Computed values

NiFe2Co (P-6m2) was studied in MEAM (force field), where its shear modulus (Hill average) equals 70.13 GPa, its Young's modulus (Hill average) equals 187.7 GPa, its elastic constant C11 equals 291.4 GPa, its elastic constant C12 equals 155.8 GPa, its elastic constant C13 equals 127.1 GPa and its elastic constant C33 equals 341.2 GPa.
Au<sub>3</sub>CuSn<sub>4</sub> (P-3m1) (+1.6% strain applied along the [1-100] axis) was studied in PBEsol, where its mean transverse strain equals -0.630 %.